Computed values

r²SCAN+rVV10 run on (0001)-oriented wurtzite-phase ZnO, surface-hydroxylated to 5.6 bridging OH groups/nm², O atom (in C2H5O3Zn; bonded to 2 O) of the adsorbed product of the step O-ZnEt* + O3 → O-Zn(OOOEt)* (earlier: ZnEt2 binds at O-H and loses Et as C2H6), coverage 0.92 per nm² (remark: the slab has an unscreened polarization field; the product may have lower forms) finished: lower end of the O–O bond-length range = 1.42 Å, longest O-O bond distance = 1.47 Å, height above the topmost non-hydrogen atom of the adsorbate-free surface = 3.4 Å
r²SCAN+rVV10 run on amorphous Si3N4 surface with 4.3 NH2 and 4.3 NH groups per nm², O atom (bonded to 2 O) of intact adsorbed O3, coverage 0.86 per nm² (remark: one small patch, and a learned potential made the glass; the surface is metastable, as it has a lower form; at best metastable, as a reacted form is lower) finished: lower end of the O–O bond-length range = 1.39 Å, longest O-O bond distance = 1.53 Å, height above the topmost non-hydrogen atom of the adsorbate-free surface = 0.6 Å